Computed values

PBEsol gives monoclinic strontium lanthanum copper selenide SrLaCuSe₃(010) (P2₁/m) (8.2 Å thick) an electron affinity χ of 3.0 eV.
PET-OMAD-S (machine-learned potential) gives Pd substituting for Cu in Pt3AgCu2Al2 (Pmmm) (1 in 8) a substitutional energy of -0.3 eV.
r2SCAN+D3(BJ)-ATM gives the (010) surface of Hg2Zn3Se3Te2 (Cm) (6.3 Å film) an electron affinity χ of 4.0 eV.
r2SCAN+rVV10 gives triclinic MnS₅F (P1) (remark: doubtful: this method may have relaxed the cell to another structure than the given one) a total magnetic moment per atom of 0.7 μ_B/atom.
HSE06 predicts that a sheet of tetragonal copper chromium sulfide Cu₂CrS₄ (I4̄2m) (2-layer slab) has a valence band maximum below the vacuum level of 6.0 eV.
r2SCAN predicts that P on the As site (P_{As}) in tetragonal yttrium platinum arsenide YPt₅As (P4/mmm) (on 1 of 4 sublattice sites) has an average DOS within approximately ±0.4 eV of the Fermi level of 0.250 states/eV per atom.
PBEsol gives monoclinic InGa₄AsSb₄ (Cm) a G_Hill of 29.42 GPa, a Young's modulus (Voigt–Reuss–Hill average) of 74.19 GPa, an isotropic Poisson ratio (VRH) of 0.261, a calculated Vickers hardness (empirical relation) of 4.443 GPa, an isotropic aggregate VP of 4.031 km/s and a vt (polycrystal) of 2.294 km/s.
vdW-DF-cx predicts that a neutral As vacancy in B3P2As (P3m1) (24-atom cell) (remark: doubtful: the moment doesn't fit the electron count, so bands are partly filled on this k-mesh) has a net spin magnetisation per cell of 0.625 μ_B and a maximum spin magnetic moment on a single atom of 0.241 μ_B.
PBEsol predicts that rhombohedral cesium terbium sulfide CsTbS₂(112̄0) (R3̄m) (6.1 Å thick) has a maximum spin magnetic moment on a single atom of 5.893 μ_B.
PBEsol predicts that a neutral O self-interstitial (Oᵢ) in rhombohedral calcium bismuth tantalum oxide Ca₂BiTaO₆ (R3̄) (supercell size: 30 atoms, reference: pure elements) (remark: doubtful: the cells may differ in a second way, such as a distortion that only some of them made, so their differences needn't come from the stated change) has an energy of formation of 0.2 eV.
HSE03 gives the (100) surface of Th2Pd2In (P4/mbm) (7.8 Å film) an average DOS within approximately ±0.2 eV of the Fermi level of 0.626 states/eV per atom.
r2SCAN predicts that Ge on the In site (Ge_{In}) in a sheet of InSbO₃ (on 1 of 6 sublattice sites) has a net spin magnetisation per cell of 1 μ_B and a maximum spin magnetic moment on a single atom of 0.292 μ_B.
HSE06 predicts that a neutral S-on-Te antisite in Cd4S3Te (Pm) (32-atom cell) has a calculated maximum bandgap in the neighbourhood of the Fermi energy of 1.471 eV and a calculated occupied-unoccupied gap of 1.471 eV.
r2SCAN gives Sn on the Cu site (Sn_{Cu}) (site 2 of 3) in orthorhombic intermetallic Sr₄Cu₃Ga (Pmm2) (on 1 of 12 sublattice sites) a cell length a of 4.492 Å, a cell parameter along the b axis of 4.556 Å, a c of 11.55 Å, an average distance from the dopant site to its 2 nearest neighbors of 2.808 Å and a per-atom volume change ΔV/V0 of 2.093 %.
HLE17 predicts that a neutral Ga-on-Pt antisite (Ga_{Pt}) (site 3 of 3) in orthorhombic intermetallic La₂YPt₄Ga₃ (C222) (30-atom supercell) (remark: doubtful: the average over energy may be far from the value at the Fermi level itself, and can even change the other way) has an average DOS within approximately ±0.4 eV of the Fermi level of 1.116 states/eV per atom.
HSE06 predicts that monoclinic intermetallic V₂Pd₃ (P2₁/m) has a cell volume per atom of 14 Å3/atom.
r2SCAN predicts that orthorhombic intermetallic CaRhBi(001) (Pnma) (15.9 Å thick) (remark: doubtful: the cells may differ in a second way, such as a distortion that only some of them made, so their differences needn't come from the stated change) has an E_vac − EF of 2.7 eV.
r2SCAN predicts that orthorhombic intermetallic CrRu₅ (Amm2) has an average DOS within approximately ±0.4 eV of the Fermi level of 0.920 states/eV per atom.
PET-OMat-S (machine-learned potential) gives Cd on the Zn site (Cd_{Zn}) in ilmenite-type ZnTiO₃ (on 1 of 8 sublattice sites) a substitutional energy of 0.8 eV.
r2SCAN predicts that monoclinic NaPSe₃(010) (C2/m) (7.7 Å thick) has a calculated lowest direct bandgap of 1.560 eV.
GFN1-xTB (tight binding) predicts that tetragonal CaPb₄Te₄Se (I4/m) has a cell volume per atom of 29 Å3/atom.
r2SCAN+rVV10 predicts that hexagonal intermetallic Hf₃Zr₃FeSn₂ (P6̄2m) has an average DOS within approximately ±0.4 eV of the Fermi level of 0.859 states/eV per atom and a mixing energy relative to Zr₆FeSn₂ and Hf₆FeSn₂ in the P6̄2m structure of 36.19 meV atom⁻¹.
PBEsol gives a neutral missing Ta atom (V_{Ta}) (site 2 of 2) in hexagonal Ta₄InC₂P (P6̄m2) (supercell size: 32 atoms, reference: pure elements) an energy of formation of 2.7 eV.
r2SCAN gives a neutral N vacancy (site 2 of 2) in Ti3CN2 (P4/nmm) (48-atom cell, from the pure elements) an energy of formation of 3.1 eV.
LDA gives a neutral Al-on-In antisite (Al_{In}) in tetragonal intermetallic Mg₉In₂Al (P4/mmm) (supercell size: 48 atoms, reference: pure elements) (remark: doubtful: it includes the strain energy of another functional's geometry) an energy of formation of 0.5 eV.
PBEsol predicts that HfTa4N4 (I4/m) has a heat of formation of -1.2 eV per atom.
r2SCAN+D3(BJ) predicts that a sheet of TaWS3Se (Pm) (3 layers) has a mean NN distance of 2.439 Å, a thickness excluding van der Waals radii of 15.64 Å and a mean interlayer distance of 6.191 Å.
r2SCAN+rVV10 gives a neutral missing Mn atom (V_{Mn}) (site 1 of 3) in rhombohedral manganese tungsten oxide Mn₃WO₆ (R3) (40-atom supercell) a net spin magnetisation per cell of 23 μ_B and a maximum spin magnetic moment on a single atom of 4.344 μ_B.
r2SCAN+rVV10 predicts that Nb on the vanadium site (Nb_{V}) in tetragonal intermetallic Sc₂VNi₉ (P4/mmm) (on 1 of 4 sublattice sites) has an average DOS within approximately ±0.4 eV of the Fermi level of 0.663 states/eV per atom.
HSE06 predicts that a neutral missing Zn atom (V_{Zn}) in tetragonal intermetallic Zr₂AuZn (I4/mmm) (supercell size: 32 atoms, reference: pure elements) (remark: doubtful: it includes the strain energy of another functional's geometry) has an energy of formation of 2.0 eV.
HSE06 gives InGa4Sb5 (I-4) a cell volume per atom of 30 Å3/atom.
r2SCAN gives Bi on the Te site (Bi_{Te}) (site 2 of 3) in trigonal Cd₂Zn₂SeTe₃ (P3m1) (on 1 of 12 sublattice sites) (remark: doubtful: the moment doesn't fit the electron count, so bands are partly filled on this k-mesh) a net spin magnetisation per cell of 0.778 μ_B and a maximum spin magnetic moment on a single atom of 0.196 μ_B.